First-principles data

formula  case  functional  result
gaseous BCl2(acac)⁺  doublet, cation of: (acetylacetonato)dichloroborane  ωB97X-D3(BJ)  B–Cl interatomic distance (central atom to ligand) 1.880 angstrom; B–O interatomic distance (central atom to ligand) 1.423 angstrom; bond angle ∠(Cl–B–Cl) 85 °; Cl–B–O angle 113 °; bond angle ∠(O–B–O) 116 °
vapor-phase BCl3 addition to MoOCl4 producing Mo(BCl2O)Cl5  -  ωB97X-D3(BJ)  B–Cl distance in the product (broken bond) 3.96 angstrom; residual B···Cl Mayer bond order in the product after cleavage of that bond 0.00; distance between the newly bonded Mo and Cl atoms in the product 2.27 angstrom; Mayer bond order (MBO) of the newly formed Mo–Cl bond in the product 1.20; distance between the newly bonded B and O atoms in the product 1.37 angstrom; Mayer bond order (MBO) of the newly formed B–O bond in the product 1.11
ligand-exchange pathway from BCl3 + Si2H6 to BHCl2 + SiH3SiH2Cl in the gas phase  -  ωB97X-D3(BJ)  first reactant's reacting B–Cl bond length 1.74 angstrom; BO_Mayer(B–Cl) of the reacting bond in reactant 1 1.33; net charge on the B atom in reactant 1 by Hirshfeld partitioning 0.16 e; r(Si-H) for the reacting bond of reactant 2 1.49 angstrom; Si-H Mayer BO (reacting bond, reactant 2) 0.95; net atomic charge of the reacting Si in reactant 2 by Hirshfeld partitioning 0.2 e
intermediate in the gas-phase exchange of ligands between BCl3 and BH3 to give BHCl2 and BH2Cl  spin multiplicity 1, containing both the breaking and the forming bonds  ωB97X-D3(BJ)  B–Cl separation for the bond created by the reaction 1.92 angstrom; MBO of the B–Cl bond that forms in the reaction 0.73
gaseous BCl2(NEtMe)  name: dichloro(ethylmethylamino)borane  ωB97X-D3(BJ)  B–Cl interatomic distance (central atom to ligand) 1.772 angstrom; distance between B and N 1.387 angstrom; bond angle ∠(Cl–B–Cl) 116 °; smallest Cl–B–N bond angle 121 °; θ_max(Cl–B–N) 122 °
product complex (PC) for the ligand exchange BCl3(g) + AlH(CH3)2(g) → BHCl2(g) + Al(CH3)2Cl(g)  singlet state  ωB97X-D3(BJ)  r_B–Cl (bond cleaved in the reaction) 1.96 angstrom; Mayer bond order of the reaction's scissile B–Cl bond 0.79; r_Al–H (bond cleaved in the reaction) 3.84 angstrom; Mayer bond order of the reaction's scissile Al–H bond 0.00; B–H separation for the bond created by the reaction 1.19 angstrom; MBO of the B–H bond that forms in the reaction 0.97
BCl3 + Al(CH3)3 → BCl2CH3 + Al(CH3)2Cl TS (ligand exchange, gas phase)  on the singlet surface  ωB97X-D3(BJ)  r(B–Cl) for the bond being broken 1.81 angstrom; Mayer bond order (MBO) of the B–Cl bond being broken 1.05; r(Al–C) for the bond being broken 2.00 angstrom; Mayer bond order (MBO) of the Al–C bond being broken 0.88; bond-forming B···C distance 2.50 angstrom; Mayer bond order between the bond-forming B and C atoms 0.22
BCl3 + AlI3 → BCl2I + AlClI2 TS (ligand exchange, gas phase)  singlet channel, step 1 out of 2  ωB97X-D3(BJ)  r_B–Cl (bond cleaved in the reaction) 1.85 angstrom; Mayer bond order of the reaction's scissile B–Cl bond 0.96; r_Al–I (bond cleaved in the reaction) 2.50 angstrom; Mayer bond order of the reaction's scissile Al–I bond 0.99; B–I separation for the bond created by the reaction 2.81 angstrom; MBO of the B–I bond that forms in the reaction 0.34
gaseous BCl(OH)2⁺  doublet, cation of: chlorodihydroxyborane  ωB97X-D3(BJ)  distance between B and Cl 1.962 angstrom; B–O interatomic distance (central atom to ligand) 1.310 angstrom; Cl–B–O angle 107 °; bond angle ∠(O–B–O) 147 °
ligand-exchange pathway from BCl3 + BH3 to BHCl2 + BH2Cl in the gas phase  -  ωB97X-D3(BJ)  first reactant's reacting B–Cl bond length 1.74 angstrom; BO_Mayer(B–Cl) of the reacting bond in reactant 1 1.33; net charge on the B atom in reactant 1 by Hirshfeld partitioning 0.16 e; r(B-H) for the reacting bond of reactant 2 1.20 angstrom; B-H Mayer BO (reacting bond, reactant 2) 0.98; Hirshfeld charge on B in the second reactant 0.18 e
prereaction complex for gas-phase formation of BCl2OCHO and HCl from BCl3 and HCOOH by protonolysis  singlet state  ωB97X-D3(BJ)  r_B–Cl (bond cleaved in the reaction) 1.87 angstrom; Mayer bond order of the reaction's scissile B–Cl bond 1.03; r_H–O (bond cleaved in the reaction) 1.00 angstrom; Mayer bond order of the reaction's scissile H–O bond 0.84; B–O separation for the bond created by the reaction 1.58 angstrom; MBO of the B–O bond that forms in the reaction 0.74
gaseous BCl(AsH3)⁻  doublet, rearranged, anion of: (arsine)chloroboron  ωB97X-D3(BJ)  distance between B and Cl 1.872 angstrom; distance between B and As 2.046 angstrom
the gas-phase silylation BCl3 + Si2H6 → BCl2SiH3 + SiH3Cl  -  ωB97X-D3(BJ)  first reactant's reacting B–Cl bond length 1.74 angstrom; BO_Mayer(B–Cl) of the reacting bond in reactant 1 1.33; net charge on the B atom in reactant 1 by Hirshfeld partitioning 0.16 e; bond length r(Si–Si) for the reacting bond of reactant 2 2.33 angstrom; Mayer bond order for the Si-Si bond of the second reactant that undergoes reaction 0.95; net atomic charge of the reacting Si in reactant 2 by Hirshfeld partitioning 0.2 e
gaseous BCl3(AsH3)  -  PBE0-D3(BJ)  central-atom-to-ligand B-Cl distance 1.813 angstrom; central-atom-to-ligand B-As distance 2.153 angstrom; IAO atomic charge at the B centre -0.03 e; Bader charge of the central B atom 1.84 e
intermediate in the gas-phase exchange of ligands between TaCl5 and BH3 to give TaHCl4 and BH2Cl  spin multiplicity 1, containing both the breaking and the forming bonds  ωB97X-D3(BJ)  B–Cl separation for the bond created by the reaction 1.95 angstrom; MBO of the B–Cl bond that forms in the reaction 0.73
gaseous BCl2⁺  singlet, cation of: boron dichloride  ωB97X-D3(BJ)  B–Cl interatomic distance (central atom to ligand) 1.611 angstrom; bond angle ∠(Cl–B–Cl) 180 °
gaseous BCl3(PMe3)  name: trichloro(trimethylphosphine)boron  ωB97X-D3(BJ)  B–Cl interatomic distance (central atom to ligand) 1.838 angstrom; distance between B and P 1.948 angstrom; bond angle ∠(Cl–B–Cl) 113 °; Cl–B–P angle 106 °
BCl3 + Al(C2H5)3 → BCl2CH2CH3 + Al(C2H5)2Cl TS (ligand exchange, gas phase)  on the singlet surface  ωB97X-D3(BJ)  r(B–Cl) for the bond being broken 1.81 angstrom; Mayer bond order (MBO) of the B–Cl bond being broken 1.06; r(Al–C) for the bond being broken 2.00 angstrom; Mayer bond order (MBO) of the Al–C bond being broken 0.89; bond-forming B···C distance 2.57 angstrom; Mayer bond order between the bond-forming B and C atoms 0.17
BCl3 + BH3 → BHCl2 + BH2Cl TS (ligand exchange, gas phase)  singlet channel, step 2 out of 2  ωB97X-D3(BJ)  B–Cl separation for the bond created by the reaction 1.80 angstrom; MBO of the B–Cl bond that forms in the reaction 1.08
gaseous BCl2(SH)  -  PBE0-D3(BJ)  central-atom-to-ligand B-Cl distance 1.747 angstrom; central-atom-to-ligand B-S distance 1.787 angstrom; IAO atomic charge at the B centre 0.04 e; Bader charge of the central B atom 1.95 e
gaseous BCl(NH2)2  name: diaminochloroborane  ωB97X-D3(BJ)  distance between B and Cl 1.793 angstrom; B–N interatomic distance (central atom to ligand) 1.409 angstrom; Cl–B–N angle 118 °; bond angle ∠(N–B–N) 125 °
gaseous BCl2(NHEt)  -  PBE0-D3(BJ)  central-atom-to-ligand B-Cl distance 1.763 angstrom; central-atom-to-ligand B-N distance 1.383 angstrom; IAO atomic charge at the B centre 0.23 e; Bader charge of the central B atom 2.13 e
SiH2Cl2 + BH3 → SiH3Cl + BH2Cl TS (ligand exchange, gas phase)  on the singlet surface  ωB97X-D3(BJ)  bond-forming B···Cl distance 1.94 angstrom; Mayer bond order between the bond-forming B and Cl atoms 0.76
intermediate in the gas-phase exchange of ligands between CuCl and BH3 to give CuH and BH2Cl  spin multiplicity 1, containing both the breaking and the forming bonds  ωB97X-D3(BJ)  B–Cl separation for the bond created by the reaction 2.04 angstrom; MBO of the B–Cl bond that forms in the reaction 0.69
gaseous BCl(NH3)⁺  doublet, cation of: amminechloroboron  ωB97X-D3(BJ)  distance between B and Cl 1.671 angstrom; distance between B and N 1.557 angstrom; Cl–B–N angle 121 °
gaseous BCl(OH)2  -  PBE0-D3(BJ)  central-atom-to-ligand B-Cl distance 1.788 angstrom; central-atom-to-ligand B-O distance 1.349 angstrom; IAO atomic charge at the B centre 0.56 e; Bader charge of the central B atom 2.30 e
gaseous BCl2(NSi2H6)  name: dichloro(disilylamino)borane  ωB97X-D3(BJ)  B–Cl interatomic distance (central atom to ligand) 1.766 angstrom; distance between B and N 1.402 angstrom; bond angle ∠(Cl–B–Cl) 117 °; Cl–B–N angle 121 °
gaseous BCl(NH2)2⁺  doublet, cation of: diaminochloroborane  ωB97X-D3(BJ)  distance between B and Cl 1.724 angstrom; B–N interatomic distance (central atom to ligand) 1.432 angstrom; Cl–B–N angle 123 °; bond angle ∠(N–B–N) 114 °
the transition state of the gas-phase protolysis BCl3 + CH3OH → BCl2OCH3 + HCl  singlet path  ωB97X-D3(BJ)  r(B–Cl) for the bond being broken 2.31 angstrom; Mayer bond order (MBO) of the B–Cl bond being broken 0.56; r(H–O) for the bond being broken 1.21 angstrom; Mayer bond order (MBO) of the H–O bond being broken 0.41; bond-forming B···O distance 1.47 angstrom; Mayer bond order between the bond-forming B and O atoms 0.95
gaseous BCl2(NCO)  name: dichloro(isocyanato)borane  ωB97X-D3(BJ)  B–Cl interatomic distance (central atom to ligand) 1.744 angstrom; distance between B and N 1.413 angstrom; bond angle ∠(Cl–B–Cl) 119 °; smallest Cl–B–N bond angle 120 °; θ_max(Cl–B–N) 121 °
the transition state of the gas-phase ligand exchange BCl3 + Zn(C2H5)2 → BCl2CH2CH3 + Zn(C2H5)Cl  singlet path  ωB97X-D3(BJ)  r(B–Cl) for the bond being broken 1.79 angstrom; Mayer bond order (MBO) of the B–Cl bond being broken 1.18; r(Zn–C) for the bond being broken 2.01 angstrom; Mayer bond order (MBO) of the Zn–C bond being broken 0.81; bond-forming B···C distance 2.49 angstrom; Mayer bond order between the bond-forming B and C atoms 0.20
ligand-exchange pathway from BCl3 + SiH3N(CH3)2 to BCl2N(CH3)2 + SiH3Cl in the gas phase  -  ωB97X-D3(BJ)  first reactant's reacting B–Cl bond length 1.74 angstrom; BO_Mayer(B–Cl) of the reacting bond in reactant 1 1.33; net charge on the B atom in reactant 1 by Hirshfeld partitioning 0.16 e; r(Si-N) for the reacting bond of reactant 2 1.72 angstrom; Si-N Mayer BO (reacting bond, reactant 2) 1.11; Hirshfeld charge on Si in the second reactant 0.34 e